crystal & symmetry & system & method & remark & result \\
\hline
Hf2PSeS & P1 & - & OFR2 & - & density of states within about 0.4 eV of the Fermi level 0.286 states/eV per atom \\
Y2Ga2Se & R-3m & (11-20) surface, 4.1 Å film & rSCAN & - & work function 3.75 eV \\
Ag4CdGe2S7 & Cc & substitutional Ga impurity at the Ge site (Ga_{Ge}) (site 1 of 2), 1 in 4 & r2SCAN & - & lattice constant a 17.60 Å; lattice constant b 6.816 Å; lattice constant c 10.60 Å; mean distance from the doped site to its 4 nearest neighbours 2.283 Å; change in volume per atom -0.041 % \\
K2LaO6At & Fm-3m & - & PET-MAD-S 1.6 (machine-learned potential) & - & lowest optical phonon at the zone centre (negative if imaginary) -56.42 cm⁻¹ \\
CsZnBr3 & C2/m & (001) surface, 11.6 Å film & HSE06 & - & calculated smallest direct gap 5.283 eV \\
Pt2Al & Pnma & (100) surface, 5.4 Å film & PBEsol & doubtful: this method may have relaxed the cell to another structure than the given one & surface energy 2.14 J/m² \\
CsHgFCl2 & P2_1/m & - & MS-B86bl & doubtful & hole mass (harmonic mean over directions) 2.526 m_e \\
Cd5ZnS4Te2 & Pmm2 & - & HSE06 & - & volume 27.5 Å³ per atom \\